First-principles data

formula; system; functional; CQ(⁶⁹Ga) [MHz]; ∫(ρ↑ − ρ↓) dV over the atom's Voronoi cell [electrons]
gallium mononitride (GaN); platinum substituting for gallium (Pt_Ga), charge +2, spin 1/2, about Cs symmetry, nucleus: Ga with 4 N at 1.92 to 1.97 Å, 3.29 Å from the atom with the most spin, mean of 2 alike; r2SCAN on HSE06 geometries; 18.6; 0.009